InSiTe3 in P-31m | G0W0 from r2SCAN | minimum direct gap from r²SCAN-based G₀W₀: 1.36 eV | ΔEg (direct minus fundamental, G0W0 from r²SCAN): 0.29 eV
Cd₃Sb₂Se₆ in I4̄3m, cubic | r2SCAN+rVV10 | ΔEf: -0.49 eV/atom